Computed values

Formula	Symmetry	Theory	Bulk modulus B [GPa]
Ca3BeN2O	P4/mmm	DFT (PBEsol)	98
Ba4TlIn3Sb4	Cm	DFT (PBEsol)	33